Computed values

According to rev-vdW-DF2, the band of the umbrella of CH3 bonded to N (3 modes per cell) at the reacting site after the step Ge-H* + Hf(NEtMe)4 → Ge-Hf(NEtMe)3* + HNEtMe on Ge(100)-(2×1):H with one H bonded to each Ge of every dimer (cell area 1.3 nm²) (remark: not checked against measurements; the product may have lower forms) has an infrared intensity (per cell, field normal to the surface) of 7.1 km/mol. At the r2SCAN+rVV10 level, the band of the Hf-O stretch of OH bonded to two Hf (mixed with the skeletal bend at Hf bonded to three Br and three O; one mode per cell) at the reacting site after the step O-H* + HfBr4 → O-HfBr3* + HBr on hydroxylated monoclinic HfO2(-111) with terminal and bridging OH densities of 2.3 and 2.3 nm⁻² respectively (cell area 1.3 nm²) (remark: not checked against measurements; the product may have lower forms; less sure, as it couples to atoms that were held) shows an infrared intensity (per cell, field normal to the surface) of 6.0 km/mol. At the rev-vdW-DF2 level, the band of the rock of CH3 bonded to Si (the lower in wavenumber of 2 such; 2 modes per cell) on amorphous SiO2 with 4.1 Si-CH3 per nm² (1.5 nm² cell) (remark: not checked against measurements; one small patch, and a learned potential made the glass) shows an infrared intensity (per cell, field normal to the surface) of 1.3 km/mol. At the rev-vdW-DF2 level, the band of the rock of CH3 bonded to Si (mixed with the wag of SiH2 bonded to C and Ge; Si-C stretch of CH3 bonded to Si; the lower in wavenumber of 2 such; one mode per cell) at the reacting site after the step SiH3CH3(g) → SiH2CH3* + H* (at the two atoms of one dimer (bare Ge and bare Ge)) on otherwise H-terminated Si(001)-2×1 (cell area 2.4 nm²) (remark: not checked against measurements; the product may have lower forms) shows an infrared intensity (per cell, field normal to the surface) of 7.3 km/mol. At the PBEsol level, the band of the O-H stretch of OH bonded to two Al (one mode per cell) at the reacting site after the step O-H* + MoOCl4 → O-MoOCl3* + HCl on hydroxylated α-Al2O3(0001), with 15.3 bridging OH per nm² (1.4 nm² cell) (remark: not checked against measurements; the product may have lower forms; rough, from few k-points) shows an infrared intensity (per cell, summed over both in-plane directions) of 6.1 km/mol. At the PBEsol level, the band of the rock of NH2 bonded to Si (the lower in wavenumber of 2 such; 2 modes per cell) at the reacting site after the step N-H* + SiMe3(NMe2) → N-SiMe2(NMe2)* + CH4 on β-Si3N4(0001) with NH2 and NH coverages of 6.0 and 6.0 nm⁻² (cell area 1.5 nm²) (remark: not checked against measurements; the product may have lower forms; less sure, as it couples to atoms that were held) shows an infrared intensity (per cell, field normal to the surface) of 1.7 km/mol.